Calculated properties

| Formula | Space group | System | Method | ΔE vs. the undeformed cell [meV per atom] | Mean in-plane stress (negative in compression) [GPa] |
|---|---|---|---|---|---|
| Fe2TiO5 | Cmcm, orthorhombic | (100) biaxial strain, ε∥ = +3%, ε⊥ = 0 | CHGNet 0.3.0 (machine-learned potential) | 17.03 | 7.084 |